Simulation summary

binary-encounter-Bethe (BEB) theory on Hartree-Fock orbitals with an ωB97M-V threshold run on gaseous POF3, name: phosphoryl fluoride (remark: this method missed its lab check) finished: maximum total EI cross section = 6.12 Å²